Computed values

Calculations on Cl substituting for Co at the coincidence interface of CoAl(110) with Si-terminated 3C-SiC(111) (one solute atom per 0.90 nm², matched at 8:11 surface cells, rotated by 12.4°, SiC strained by 3.1% and -3.3%) with r2SCAN (remark: not checked against measurements; an idealized interface, with no sites tried inside the SiC; may not be fully relaxed; the host has moments that may be an artifact; the interface was relaxed in a higher electronic state) yield a surface segregation energy of a substitutional solute from bulk CoAl onto the CoAl fracture surface (< 0 when bound) of -6.36 eV.